Computed values

r²SCAN predicts that SnPd2La5 [I4/mcm, No. 140] has a 5d orbital population per La atom (occupied states) of 2.1, a mean energy of the filled lanthanum 5d states measured from the Fermi level of -1.66 eV, a 4f orbital population per La atom (occupied states) of 0.1, a mean energy of the filled lanthanum 4f states measured from the Fermi level of -1.55 eV, a 4d orbital population per Pd atom (occupied states) of 9.2 and a mean energy of the filled palladium 4d states measured from the Fermi level of -3.46 eV.
r2SCAN+U gives Pu3K4CsO12 [C2/m, No. 12] a 5p orbital population per Cs atom (occupied states) of 5.9, a centroid of the occupied Cs 5p PDOS (E_VBM = 0) of -6.87 eV, a 3p orbital population per K atom (occupied states) of 6.0, a centroid of the occupied K 3p PDOS (E_VBM = 0) of -12.55 eV, a 6d orbital population per Pu atom (occupied states) of 1.6 and a centroid of the occupied Pu 6d PDOS (E_VBM = 0) of -3.66 eV.
r2SCAN+rVV10 predicts that RhBa4 [Cmmm, No. 65] has a 5p orbital population per Ba atom (occupied states) of 6.0, a mean energy of the filled barium 5p states measured from the Fermi level of -14.18 eV, a 4d orbital population per Rh atom (occupied states) of 9.1 and a mean energy of the filled rhodium 4d states measured from the Fermi level of -1.85 eV.
r2SCAN+rVV10 predicts that Ag2TeI8 [C2/m, No. 12] has a 4d orbital population per Ag atom (occupied states) of 9.9, a centroid of the occupied Ag 4d PDOS (E_VBM = 0) of -3.16 eV, a 5s orbital population per Te atom (occupied states) of 2.0, a centroid of the occupied Te 5s PDOS (E_VBM = 0) of -11.75 eV, a 5p orbital population per Te atom (occupied states) of 3.2 and a 5p orbital population per I atom (occupied states) of 5.2.
r2SCAN+rVV10 predicts that C14H20N2NiO8S2 [P-1] has a 2p orbital population per N atom (occupied states) of 3.6, a centroid of the occupied N 2p PDOS (E_VBM = 0) of -5.22 eV, a 1s orbital population per H atom (occupied states) of 0.5, a centroid of the occupied H 1s PDOS (E_VBM = 0) of -6.93 eV, a 3d orbital population per Ni atom (occupied states) of 8.3 and a centroid of the occupied Ni 3d PDOS (E_VBM = 0) of -1.44 eV.
r²SCAN predicts that Ga3Rh4La2Ge [P-4m2, No. 115] has a 4p orbital population per Ge atom (occupied states) of 2.6 and a mean energy of the filled germanium 4p states measured from the Fermi level of -3.31 eV.
r²SCAN gives ThV2O9Se [Pbcm, No. 57] a 6d orbital population per Th atom (occupied states) of 1.3, a centroid of the occupied Th 6d PDOS (E_VBM = 0) of -3.52 eV, a 5f orbital population per Th atom (occupied states) of 0.5, a centroid of the occupied Th 5f PDOS (E_VBM = 0) of -2.32 eV, a 3d orbital population per V atom (occupied states) of 2.9 and a centroid of the occupied V 3d PDOS (E_VBM = 0) of -3.52 eV.
r²SCAN predicts that Ti4AgGa5 [P4/mmm] has a 4p orbital population per Ga atom (occupied states) of 2.4 and a mean energy of the filled gallium 4p states measured from the Fermi level of -3.41 eV.
r²SCAN gives La3Au2Ge2 [C2/m] a 4s orbital population per Ge atom (occupied states) of 1.4, a mean energy of the filled germanium 4s states measured from the Fermi level of -8.33 eV, a 4p orbital population per Ge atom (occupied states) of 2.9 and a mean energy of the filled germanium 4p states measured from the Fermi level of -2.20 eV.
r²SCAN predicts that AlGaAu2 [P2_1/c, No. 14] has a 3p orbital population per Al atom (occupied states) of 2.2 and a mean energy of the filled aluminum 3p states measured from the Fermi level of -4.40 eV.
r²SCAN predicts that AuSbAs2 [R3m, No. 160] has a 5d orbital population per Au atom (occupied states) of 9.5, a mean energy of the filled gold 5d states measured from the Fermi level of -4.96 eV, a 5s orbital population per Sb atom (occupied states) of 1.8, a mean energy of the filled antimony 5s states measured from the Fermi level of -9.27 eV, a 5p orbital population per Sb atom (occupied states) of 3.2 and a mean energy of the filled antimony 5p states measured from the Fermi level of -3.62 eV.
r2SCAN+rVV10 predicts that Tl2AsHSe4 [P1, No. 1] has a 6s orbital population per Tl atom (occupied states) of 1.9, a centroid of the occupied Tl 6s PDOS (E_VBM = 0) of -4.48 eV, a 6p orbital population per Tl atom (occupied states) of 1.0, a 4s orbital population per As atom (occupied states) of 1.5, a centroid of the occupied As 4s PDOS (E_VBM = 0) of -12.20 eV and a 4p orbital population per As atom (occupied states) of 2.9.
r²SCAN predicts that Al5V4 [I4/mmm, No. 139] has a 3d orbital population per V atom (occupied states) of 4.0, a mean energy of the filled vanadium 3d states measured from the Fermi level of -1.91 eV, a 3p orbital population per Al atom (occupied states) of 2.3 and a mean energy of the filled aluminum 3p states measured from the Fermi level of -4.14 eV.
r²SCAN gives InIr5Mg2Si2 [P4/mbm, No. 127] a 5d orbital population per Ir atom (occupied states) of 8.3, a mean energy of the filled iridium 5d states measured from the Fermi level of -2.83 eV, a 5s orbital population per In atom (occupied states) of 1.1, a mean energy of the filled indium 5s states measured from the Fermi level of -6.80 eV, a 5p orbital population per In atom (occupied states) of 2.4 and a mean energy of the filled indium 5p states measured from the Fermi level of -3.87 eV.
r2SCAN+rVV10 predicts that MnBa2Se3 [Pnma, No. 62] has a 5p orbital population per Ba atom (occupied states) of 6.0, a centroid of the occupied Ba 5p PDOS (E_VBM = 0) of -12.48 eV, a 3d orbital population per Mn atom (occupied states) of 5.4, a centroid of the occupied Mn 3d PDOS (E_VBM = 0) of -2.56 eV, a 4p orbital population per Se atom (occupied states) of 5.3 and a centroid of the occupied Se 4p PDOS (E_VBM = 0) of -1.81 eV.
r2SCAN+rVV10 gives C10H12BrNO4 [P-1, No. 2] a 2p orbital population per N atom (occupied states) of 2.0, a centroid of the occupied N 2p PDOS (E_VBM = 0) of -7.24 eV, a 4p orbital population per Br atom (occupied states) of 5.1 and a centroid of the occupied Br 4p PDOS (E_VBM = 0) of -1.24 eV.